First-principles data

r2SCANh predicts that Mg3AlN3 (space group R3m) has a formation energy from the elements of -1.06 eV/atom. r2SCAN+rVV10 predicts that MnFeSe2 (space group P42/nmc) (remark: the magnetic order is undecided) has a total magnetic moment per atom of 0.00 μB/atom. HSE06 gives Rb5I4Br (space group P-6m2) a calculated energy gap of 4.87 eV. HSEsol predicts that BaCuScS3 (space group P21/m) has an atomic volume of 21.6 Å³ per atom. PBEsol predicts that CsB2F7 (space group P-1) has a formation energy from the elements of -2.98 eV/atom. r²SCAN predicts that EuRu2Ge2 (space group Fddd) has a calculated energy gap of 0.00 eV. r²SCAN predicts that NiMn2Cr2O8 (space group P1) has a ρ_calc of 5.39 g/cm^3, an energy above the convex hull of competing phases of 58 meV atom⁻¹ and a cohesive energy per atom of 5.15 eV/atom. r²SCAN predicts that SnRu2Se2Cl4 (space group C2/m) has an atomic volume of 22.8 Å³ per atom. the learned potential PET-MAD, at its own relaxed structure and not DFT's gives ZrRu2Te (space group Fm-3m) a volume from machine-learning force field relaxation without DFT refinement of 17.19 Å³ per atom, a formation energy from geometry optimization with a machine learning interatomic potential alone of -0.216 eV/atom and an energy above hull after MLIP-only relaxation of 373 meV atom⁻¹. r²SCAN gives ZrTiB4 (space group Pmmm) a total magnetic moment per atom of 0.00 μB/atom. PBE predicts that FeN2 (space group Pnnm) has a ρ_calc of 6.07 g/cm^3, an energy above the convex hull of competing phases of 283 meV atom⁻¹, a cohesive energy per atom of 4.96 eV/atom and an electronic DOS g(E_F) of 0.63 per eV per atom. PBE predicts that Cu3MgMn4O12 (space group Im-3) has a largest local moment of 2.25 μ_B, a J_s of 0.56 T and an energy of the lowest non-ferromagnetic order relative to the ferromagnetic state of 84 meV per magnetic atom.